Simulation summary

At the DD-RSH-CAM level, the Pd interstitial in rhombohedral yttrium oxyfluoride (remark: a further charge may be stable; a lower state may be missing; this method missed its lab check) shows a lower end of the stable charge-state range of -2 e.